DFT results

We ran r2SCAN+rVV10 on Ge-Te-Sb glass (30 at.% Te and 25 at.% Sb, balance Ge) (remark: a learned potential made the glass; its conductivities tend to be high) and found that its glass-limit thermal conductivity at 300 K from Cahill's formula is 0.33 W m-1 K-1, its glass-limit thermal conductivity from Cahill's formula for T ≫ ΘD is 0.34 W m-1 K-1, its longitudinal acoustic (LA) sound velocity vLA is 2.78 km s⁻¹ and its shear sound velocity is 1.57 km s⁻¹.

We ran r2SCAN+rVV10 on SiCaON glass (23.1 at.% Si, 20.5 at.% Ca, 35.5 at.% O and 20.9 at.% N) (remark: a learned potential made the glass) and found that its cv (harmonic, 500 K) is 0.892 J/g·K and its cv (harmonic, 600 K) is 0.937 J/g·K.